compound, space group, functional, result
NbV₃O₈, "P2/m, #10", GGA-PBE, mean separation ⟨d⟩ between vanadium and its 6 closest neighbors 1.973 Å
TiTaV₂O₈, "P2/m, #10", GGA-PBEsol, mean separation ⟨d⟩ between vanadium and its 6 closest neighbors 1.958 Å; mean separation ⟨d⟩ between tantalum and its 6 closest neighbors 1.982 Å